First-principles data

According to PBEsol on r2SCAN geometries, Fe substituting for In at the (111) coherent twin boundary in cubic indium arsenide [F-43m] (a rotation twin, charge 0) (remark: not checked against measurements) has a segregation energy at the site closest to the fault plane (negative = bound) of -0.016 eV.
At the HSE06 on r2SCAN geometries (VASP) level, hafnium substituting for silicon at a (0001) quadruple Shockley-type stacking fault, (4,4) in Zhdanov notation, in hexagonal silicon carbide [P63mc] (4H polytype, Zhdanov numbers counted towards the Si face, charge 0) (remark: not checked against measurements) shows a segregation energy E_seg from a cubic site in the bulk to the site nearest the stacking-fault plane (negative values indicate attraction) of 0.216 eV and a segregation energy at the most favorable site near the fault (relative to the bulk cubic site, negative if bound) of 0.011 eV.
According to PBEsol on r2SCAN geometries, W on Ni's site at the antiphase boundary on (112) in NiAl [Pm-3m] (with a shift of 1/2[11-1]) (remark: not checked against measurements; may be too low, as whole planes slid) has a segregation energy at the site closest to the fault plane (negative = bound) of -0.749 eV.
At the r2SCAN level, Se substituting for N at the (111) coherent twin boundary in cubic boron nitride [F-43m] (a rotation twin, charge +1) (remark: not checked against measurements) shows a dopant segregation energy at the site closest to the fault plane, taken from the side of the polar fault with the lower dopant energy, negative values meaning segregation is favored of -0.167 eV.
At the HSE06 on r2SCAN geometries (VASP) level, Na interstitial at the (111) ISF in cubic aluminum phosphide [F-43m] (charge +1) (remark: not checked against measurements; uncertain by about 0.005 eV from the potential step across the fault) shows a minimum segregation energy over sites in the planar fault, for the side of the polar fault on which the defect has the lower energy, negative if bound to the fault of -0.592 eV.
At the RPBE on r2SCAN geometries level, Rh on W's site at the top of the slip by 1/2[11-1] on (112) in W [Im-3m] (remark: not checked against measurements) shows a segregation energy at the site closest to the fault plane (negative = bound) of -1.189 eV.
At the PBEsol on r2SCAN geometries level, Y replacing In at the I_2 fault, (0001) plane, in hexagonal indium nitride [P63mc] (charge 0) (remark: not checked against measurements) shows a segregation energy at the site closest to the fault plane (negative = bound) of 0.066 eV and a segregation energy at the lowest-energy site near the fault (negative = bound) of 0.007 eV.
According to r2SCAN+rVV10 on rescaled rev-vdW-DF2 geometries, one copper atom incorporated on the cobalt sublattice of CoSi at 0.9 Å below the Co/Si-terminated (100) face (remark: the same calculation in rev-vdW-DF2 missed its lab check on pure metals; the slab may have a lower magnetic state) has a segregation energy relative to the equivalent site 4.3 Å below the surface (negative if this site is favored) of -0.39 eV.
According to r2SCAN+rVV10 on rescaled rev-vdW-DF2 geometries, a single C-for-Ta substitution 1.2 Å under the terminating Si plane of TaSi2(10-12) (C relaxes off the site) (remark: the same calculation in rev-vdW-DF2 missed its lab check on pure metals; metastable, as the impurity lies lower away from the site; reference state: a host atom moved far off its site; reference state: metastable, as the impurity lies lower away from the site) has a segregation energy relative to the equivalent site 4.2 Å below the surface (negative if this site is favored) of -1.85 eV.
According to rev-vdW-DF2, C in place of one Ni atom 0.7 Å below the Ni-terminated δ-Ni2Si(100) surface (axes b < a < c, C relaxes off the site) (remark: this method missed its lab check on pure metals) has a segregation energy relative to the equivalent site 3.8 Å below the surface (negative if this site is favored) of -0.26 eV.
According to r2SCAN, substitutional Ca on the Ga site at the (111) intrinsic stacking fault in cubic gallium nitride [F-43m] (charge -1) (remark: not checked against measurements) has a dopant segregation energy at the site closest to the fault plane, taken from the side of the polar fault with the lower dopant energy, negative values meaning segregation is favored of -0.062 eV.
At the r2SCAN level, Os on Cu's site at the top of the slip by 1/2[1-10] on (110) in Cu [Fm-3m] (remark: not checked against measurements) shows a segregation energy at the site closest to the fault plane (negative = bound) of 0.295 eV and a segregation energy at the lowest-energy site near the fault (negative = bound) of 0.018 eV.
According to RPBE on rescaled rev-vdW-DF2 geometries, C in place of one N atom in the top plane of the N-terminated ε-TaN(10-11) surface (remark: the same calculation in rev-vdW-DF2 missed its lab check on pure metals; reference state: run without spin, though it may be magnetic) has a segregation energy relative to the equivalent site 4.8 Å below the surface (negative if this site is favored) of 0.97 eV.
At the rev-vdW-DF2 level, the Si_Zr antisite 1.1 Å below the Si-terminated ZrSi2(021) surface (axes c < a < b) (remark: this method missed its lab check on pure metals; reference state: metastable, as a structure with a displaced host atom lies lower) shows a segregation energy relative to the equivalent site 4.6 Å below the surface (negative if this site is favored) of -1.26 eV.
At the RPBE on rescaled rev-vdW-DF2 geometries level, Si/Ti-terminated C54-TiSi2(131) with one Ti atom at 2.8 Å depth replaced by I (axes a < b < c, I relaxes off the site) (remark: the same calculation in rev-vdW-DF2 missed its lab check on pure metals; a host atom moved far off its site; metastable, as a structure with a displaced host atom lies over 1 eV lower; reference state: metastable, as a structure with a displaced host atom lies lower) shows a segregation energy relative to the equivalent site 4.6 Å below the surface (negative if this site is favored) of -0.48 eV.
According to RPBE on r2SCAN geometries, Mo substituting for Ru at the (111) coherent twin boundary in cubic ruthenium [Fm-3m] (remark: not checked against measurements; the reference site may not be converged) has a segregation energy at the site closest to the fault plane (negative = bound) of -0.068 eV.
According to HSE06 on r2SCAN geometries (VASP), substitutional As on the N site at the (111) intrinsic stacking fault in cubic aluminum nitride [F-43m] (charge 0) (remark: not checked against measurements) has a segregation energy at the site closest to the fault plane (negative = bound) of 0.270 eV and a segregation energy at the lowest-energy site near the fault (negative = bound) of -0.064 eV.
According to PBEsol on r2SCAN geometries, Sb replacing S at the I_2 fault, (0001) plane, in hexagonal cadmium sulfide [P63mc] (charge -1) (remark: not checked against measurements) has a dopant segregation energy at the site closest to the fault plane, taken from the side of the polar fault with the lower dopant energy, negative values meaning segregation is favored of 0.008 eV and a minimum segregation energy over sites near the planar fault, for the side of the polar fault on which the defect has the lower energy, negative if bound to the fault of -0.009 eV.
At the r2SCAN+rVV10 on rescaled rev-vdW-DF2 geometries level, Sn_Si in IrSi(011) (Si-terminated, top-plane site) (axes b < a < c) (remark: the same calculation in rev-vdW-DF2 missed its lab check on pure metals; reference state: a whole plane shifted sideways, so it may depend on the slab's size) shows a segregation energy relative to the equivalent site 4.5 Å below the surface (negative if this site is favored) of -1.30 eV.
At the r2SCAN level, substitutional O on the As site at the (111) intrinsic stacking fault in cubic aluminum arsenide [F-43m] (charge +1) (remark: not checked against measurements) shows a dopant segregation energy at the site closest to the fault plane, taken from the side of the polar fault with the lower dopant energy, negative values meaning segregation is favored of -0.012 eV and a minimum segregation energy over sites near the planar fault, for the side of the polar fault on which the defect has the lower energy, negative if bound to the fault of -0.041 eV.
According to RPBE on r2SCAN geometries, Nb_Mo at the unstable stacking fault along the 1/2[11-1] slip path on (112) in cubic molybdenum [Im-3m] (remark: not checked against measurements) has a segregation energy at the site closest to the fault plane (negative = bound) of 0.033 eV.
At the r2SCAN (VASP) level, Ti substituting for In at the (111) coherent twin boundary in cubic indium phosphide [F-43m] (a rotation twin, charge +1) (remark: not checked against measurements; uncertain by about 0.005 eV from the potential step across the fault) shows a dopant segregation energy at the site closest to the fault plane, taken from the side of the polar fault with the lower dopant energy, negative values meaning segregation is favored of -0.026 eV.
At the r2SCAN (VASP) level, Zr on Ga's site at the coherent twin boundary on (111) in GaAs [F-43m] (a rotation twin, charge +1) (remark: not checked against measurements; uncertain by about 0.005 eV from the potential step across the fault) shows a dopant segregation energy at the site closest to the fault plane, taken from the side of the polar fault with the lower dopant energy, negative values meaning segregation is favored of -0.090 eV.
According to r2SCAN, C substituting for Ga at the (111) coherent twin boundary in cubic gallium antimonide [F-43m] (a rotation twin, charge +1) (remark: not checked against measurements) has a dopant segregation energy at the site closest to the fault plane, taken from the side of the polar fault with the lower dopant energy, negative values meaning segregation is favored of 0.011 eV and a minimum segregation energy over sites near the planar fault, for the side of the polar fault on which the defect has the lower energy, negative if bound to the fault of -0.025 eV.
At the RPBE on r2SCAN geometries level, Fe substituting for Ir at the (110) antiphase boundary in cubic AlIr [Pm-3m] (with a shift of 1/2[1-11], after sliding sideways from the ideal structure) (remark: not checked against measurements; the reference site may not be converged; the guest's magnetic state differs between sites) shows a segregation energy at the site closest to the fault plane (negative = bound) of 0.523 eV and a segregation energy at the lowest-energy site near the fault (negative = bound) of 0.231 eV.
According to PBEsol on r2SCAN geometries, Se on O's site at the I2 stacking fault on (0001) in ZnO [P63mc] (charge 0) (remark: not checked against measurements) has a segregation energy at the site closest to the fault plane (negative = bound) of -0.099 eV.
At the PBEsol on r2SCAN geometries level, Rh substituting for Nb at the (112) coherent twin boundary in cubic niobium [Im-3m] (after sliding sideways from the ideal structure) (remark: not checked against measurements) shows a segregation energy at the site closest to the fault plane (negative = bound) of 0.102 eV.
At the r2SCAN level, Zr substituting for Ru at the (110) antiphase boundary in cubic ruthenium aluminide [Pm-3m] (with a shift of 1/2[1-11], after sliding sideways from the ideal structure) (remark: not checked against measurements) shows a segregation energy at the site closest to the fault plane (negative = bound) of 0.122 eV and a segregation energy at the lowest-energy site near the fault (negative = bound) of -0.024 eV.
According to RPBE on rescaled r2SCAN geometries (VASP), Be on Al's site at the intrinsic stacking fault on (111) in Al [Fm-3m] (remark: not checked against measurements) has a segregation energy at the site closest to the fault plane (negative = bound) of 0.054 eV and a segregation energy at the lowest-energy site near the fault (negative = bound) of -0.013 eV.
At the PBEsol on rescaled r2SCAN geometries (VASP) level, substitutional Ga on the In site at the (111) intrinsic stacking fault in cubic indium antimonide [F-43m] (charge 0) (remark: not checked against measurements) shows a segregation energy at the site closest to the fault plane (negative = bound) of 0.021 eV and a segregation energy at the lowest-energy site near the fault (negative = bound) of 0.007 eV.
According to RPBE on r2SCAN geometries, Sc on Ag's site at the top of the slip by 1/6[11-2] on (111) in Ag [Fm-3m] (remark: not checked against measurements) has a segregation energy at the site closest to the fault plane (negative = bound) of -0.001 eV.
According to RPBE on r2SCAN geometries, Sn_Ta at the unstable stacking fault along the 1/2[1-11] slip path on (110) in cubic tantalum [Im-3m] (remark: not checked against measurements) has a segregation energy at the site closest to the fault plane (negative = bound) of -0.075 eV.